Computed values

| Formula | System | Method | Remark | ¹⁷O quadrupolar coupling constant C_Q [MHz] |
|---|---|---|---|---|
| low-density non-crystalline InGaZnO4 (mass density 4.75 g/cm³) | O atom (bonded to 2 Ga and 1 Zn; 2.37 Å from the defect) at interstitial H (charge +1; as a hydroxyl; nearest metals In at 2.8 Å, In at 2.8 Å, Ga at 2.8 Å, In at 2.9 Å and Ga at 2.9 Å) | LAK on r2SCAN geometries | such values missed their lab check; a learned potential made the glass | 4.85 |